Calculated properties

a (11-20)-oriented hexagonal Y3Ca surface (P-6m2) (3.6 Å film) was studied in DFT-PBEsol (remark: doubtful: the cells may differ in a second way, such as a distortion that only some of them made, so their differences needn't come from the stated change), where its density of states N(E) averaged over approximately EF ± 0.2 eV equals 2.781 states/eV per atom.
Within HISS, a (11-20)-oriented hexagonal AlAgCo2 surface (P-6m2) (6.7 Å film) is found to have a density of states N(E) averaged over approximately EF ± 0.2 eV of 0.217 states/eV per atom, a spin polarization around the Fermi energy of -0.57 % and a highest spin moment of any atom of 1.980 μ_B.
a (11-20)-oriented trigonal NiRu3Mo2 surface (P3m1) (8.1 Å film) was studied in r²SCAN+rVV10, where its density of states N(E) averaged over approximately EF ± 0.2 eV equals 1.107 states/eV per atom.
a (110)-oriented tetragonal ordered Ta0.5Nb0.5Mo surface (P4/mmm) (6.8 Å film) was studied in optB88-vdW, where its density of states N(E) averaged over approximately EF ± 0.2 eV equals 1.223 states/eV per atom.